Simulation summary

1. C replacing Si at the Ru(0001)/C54 TiSi2(001) coincidence interface, one impurity atom per 0.79 nm², supercell of 1:3 surface unit cells, 29.9° in-plane rotation, 2% and 1.4% strain applied to ruthenium, indexed with a < b < c: r²SCAN (remark: not checked against measurements; an idealized interface, with no sites tried inside the Ru; may depend strongly on the coverage; the conductor would break within itself first) free-surface segregation energy from its most stable form, off the lattice sites beside an empty Si site, in bulk TiSi2 (negative if bound) (solute on the Ru fracture surface) -2.50 eV